First-principles data

Ce2BiN (space group P4/nmm) by r2SCAN+rVV10 → average QTAIM atomic volume of Ce 21.6 Å3, average QTAIM atomic volume of Bi 45.8 Å3, average QTAIM atomic volume of N 14.3 Å3
pyrargyrite (silver thioantimonite) by r2SCAN meta-GGA → average QTAIM atomic volume of Ag 21.2 Å3, average QTAIM atomic volume of Sb 24.6 Å3, average QTAIM atomic volume of S 23.9 Å3
LiRhSnO4 (space group Imma) by r2SCAN meta-GGA → average QTAIM atomic volume of Li 3.5 Å3, average QTAIM atomic volume of Rh 12.0 Å3, average QTAIM atomic volume of Sn 10.1 Å3, average QTAIM atomic volume of O 14.1 Å3
monoclinic PdSiTe3 (space group No. 12) by r2SCAN+rVV10 → average QTAIM atomic volume of Pd 22.5 Å3, average QTAIM atomic volume of Si 16.4 Å3, average QTAIM atomic volume of Te 36.7 Å3
orthorhombic tin monoxide (SnO) (space group No. 31) by r2SCAN+rVV10 → average QTAIM atomic volume of Sn 24.0 Å3, average QTAIM atomic volume of O 14.1 Å3
hexagonal SrPd6SiAs3 (space group No. 187) by r2SCAN meta-GGA → average QTAIM atomic volume of Sr 16.9 Å3, average QTAIM atomic volume of Pd 17.0 Å3, average QTAIM atomic volume of Si 11.5 Å3, average QTAIM atomic volume of As 18.2 Å3
tetragonal HfNb3Mo2 (space group No. 123) by r2SCAN meta-GGA → average QTAIM atomic volume of Hf 17.7 Å3, average QTAIM atomic volume of Nb 17.2 Å3, average QTAIM atomic volume of Mo 18.6 Å3
Y3Ru2Si4 (space group C2/m) by r2SCAN meta-GGA → average QTAIM atomic volume of Y 15.2 Å3, average QTAIM atomic volume of Ru 21.7 Å3, average QTAIM atomic volume of Si 19.9 Å3
monoclinic Li2LaYTe4 (space group No. 10) by r2SCAN+rVV10 → average QTAIM atomic volume of Li 4.4 Å3, average QTAIM atomic volume of La 22.9 Å3, average QTAIM atomic volume of Y 16.6 Å3, average QTAIM atomic volume of Te 47.8 Å3
tetragonal Ni9Ga2Sb (space group No. 123) by r2SCAN meta-GGA → average QTAIM atomic volume of Ni 11.2 Å3, average QTAIM atomic volume of Ga 11.1 Å3, average QTAIM atomic volume of Sb 15.7 Å3
orthorhombic La5Pd (space group No. 65) by r2SCAN meta-GGA → average QTAIM atomic volume of La 33.5 Å3, average QTAIM atomic volume of Pd 33.0 Å3
orthorhombic YRhSi2 (space group No. 63) by r2SCAN meta-GGA → average QTAIM atomic volume of Y 15.2 Å3, average QTAIM atomic volume of Rh 21.6 Å3, average QTAIM atomic volume of Si 16.9 Å3